DFT results

When an O atom (bonded to 2 In and 2 Ga; 3.67 Å from the defect) at interstitial H (charge -1; as a hydroxyl; nearest metals Ga at 2.5 Å, In at 2.5 Å, Ga at 2.6 Å, Ga at 3.0 Å and Ga at 3.0 Å) in amorphous In-Ga-Zn oxide (In:Ga:Zn = 2:3:1) is calculated with HSE06 on r²SCAN geometries (remark: such values missed their lab check; a learned potential made the glass; it may ionize in a larger cell; metals trap two of the electrons, and in HSE06 such forms are almost never as stable as charge +1), the quadrupole coupling C_Q of ¹⁷O is -2.60 MHz.

We ran HSE06-D3(BJ)//r²SCAN+rVV10 on the reaction Ga(CH3)3(g) → Ga(CH3)2* + CH3* (dissociative adsorption; Ga(CH3)2 goes to the Ge atom and CH3 to the Si atom) at the two atoms of one dimer (bare Si and bare Ge) on otherwise H-terminated Si(001)-(2×1) (slab model with a 2.36 nm² lateral cell) (remark: not checked against measurements) and found that its adsorption energy before reaction (negative if bound) is -0.79 eV and its reaction energy (from the separated reactants to the product) is -2.88 eV.

When the reaction AlMe3 → AlMe2* + Me* (AlMe3 = trimethylaluminium) on TiN (100), bare (1.16 nm² of surface per supercell) is calculated with optB88-vdW//r²SCAN+rVV10 (remark: r2SCAN+rVV10 missed its lab check on barriers), the activation barrier (from the adsorbed state) is 1.50 eV and the transition-state energy (relative to the separated reactants) is -0.41 eV.

When polar Pca2₁ HfO₂ containing La on 6.25% of cation sites together with compensating O-site vacancies on 1.56% of O sites (single-domain (001) epitaxial film at -1% in-plane biaxial strain, single Hf₃₀La₂O₆₃ SQS, 1 ∥ long axis, 3 ∥ polarization defined relative to the fluorite phase) is calculated with LDA (remark: not checked against measurements), the piezoelectric constant e33 is -1.31 C/m², the piezoelectric constant e31 is -0.97 C/m², the piezoelectric constant e32 is -1.40 C/m², the piezoelectric constant e15 is -0.08 C/m² and the piezoelectric constant e24 is 0.73 C/m².

We ran optB88-vdW//rev-vdW-DF2 on Br overlayer of adatoms on Si-terminated Mo₃Si(110) (slab area 1.35 × 10⁻¹⁴ cm² per cell) (remark: not checked against measurements; the surface itself rearranges; at best metastable in rev-vdW-DF2) and found that its mean formation energy per adsorbate (11.1 per nm², against Br2(g)) is -1.04 eV.

We ran rev-vdW-DF2 on SiF(ads) on Rh(211) (slab area 1.07 × 10⁻¹⁴ cm² per cell) (remark: the surface itself rearranges; at best metastable in rev-vdW-DF2; a forced packing, past saturation) and found that its mean formation energy per adsorbate (13.1 per nm², against HF(g), SiH4(g) and H2(g)) is -2.63 eV.

When the reaction Ru(PhEt)(Et-chd) → Ru(PhEt)* + Et-chd (Ru(PhEt)(Et-chd) = (1-ethyl-1,4-cyclohexadiene)(ethylbenzene)ruthenium) at a full inhibitor layer of acetylacetone (enol) (bound by Hacac + NH2* → C5H7O2* + NH3; 3.4 per nm²) on a-Si₃N₄ surface bearing 4.3 NH₂ groups and 4.3 NH groups per nm² (in-plane cell area 1.16 nm², pressure of the gas 10 Pa) is calculated with transition-state theory on r²SCAN+rVV10 (remark: not checked against measurements; crowded by its periodic images; from a constrained structure, not a true saddle; its edge-sharing tetrahedra may be unusually reactive; one patch of a glass that a learned potential made; the final products' energy is unknown; the slab has a lower form; with estimated vibrations), the log10 of the net rate per site in s⁻¹, ignoring competing reactions (150 °C) is -56.8, the log10 of the net rate per site in s⁻¹, ignoring competing reactions (250 °C) is -45.8 and the log10 of the net rate per site in s⁻¹, ignoring competing reactions (350 °C) is -38.3.

When the reaction C2H3O2* + H2 → AcOH + H* at a full inhibitor layer of acetic acid (bound by AcOH + OH* → C2H3O2* + H2O; 5.6 per nm²) on Cu₂O(100) model of the Cu native oxide, with 5.6 bridging OH sites per nm² (1.43 nm² of surface per supercell) is calculated with HSE06-D3(BJ)//r²SCAN+rVV10 (remark: r2SCAN+rVV10 missed its lab check on layers' densities and losses; the reference surface relaxed to a lower form), the reaction energy (from the separated reactants to the separated products) is 0.44 eV.